Within r2SCAN, hexagonal diamond Si (space group P6$_{3}$/mmc) is found to have an rms displacement of Si along one axis at 0 K of 4.8 pm and an rms displacement of Si along one axis at 300 K of 7.6 pm.